Calculated properties

- OH-covered amorphous HfO2 (6.7 nm⁻²) whose OH was then replaced by Br at 3.3 nm⁻², recoil ejection of Br from the surface, kick along the outward normal to the Br atom, which has 2 Br-Hf bonds to the surface and lies 2.00 Å below the highest atom, 1.19 nm² cell at 0 K, one trajectory after a recoil of 6.526 eV: r²SCAN molecular dynamics (remark: a learned potential made the glass) gain in potential energy (at 13.3 fs) 0.68 eV, gain in potential energy (at 26.8 fs) 1.63 eV, gain in potential energy (at 43.3 fs) 2.56 eV, gain in potential energy (at 59.8 fs) 3.23 eV, gain in potential energy (at 79.3 fs) 3.80 eV, gain in potential energy (at 100.3 fs) 4.22 eV
- initially bare Si(100), with buckled dimers (p(2×2)), after adding 13.5 F per nm², one impact of a neutral 15 eV Ar atom, incident along the normal, aimed at a point 0.1 Å from the middle of the widest gap between the top atoms, on a line that passes 1.44 Å from F 0.5 Å below the top and 0.89 Å from Si 3.5 Å below the top, slab at 0 K, depths below the host's highest atom, negative above it: r²SCAN molecular dynamics (remark: one trajectory, not a mean) gain in potential energy (at 289.8 fs) 5.85 eV, gain in potential energy (at 331.8 fs) 6.20 eV